Computed values

ZrTiNbN₃ (#44), neutral zirconium vacancy, pure-element reservoirs, 30-atom supercell; DFT-LDA (remark: doubtful: it includes the strain energy of another functional's geometry); defect formation energy: 3.4 eV